DFT results

- Li-Au-Tl compound Li₅Au₂Tl (space group I4/mmm): DFT (r2SCAN) g(EF) 0.33 per eV per atom
- Li₂U₄W₄O₂₅ (lithium uranium tungsten oxide) (space group C2/c): DFT (r2SCAN) Bader partial charge averaged over Li sites 0.92 e, Bader partial charge averaged over U sites 3.09 e, Bader partial charge averaged over W sites 3.09 e, Bader partial charge averaged over O sites -1.06 e
- Mg₅BiSb₂ (magnesium bismuth antimonide) (space group Immm): r2SCAN+rVV10 ΔHf -0.30 eV atom⁻¹
- BaAl₂Sb₂O₇ (space group R32): hybrid DFT (HSE06) calculated lowest direct bandgap 4.75 eV, calculated band gap including spin-orbit coupling 4.43 eV, calculated minimum vertical band gap in the presence of SOC 4.73 eV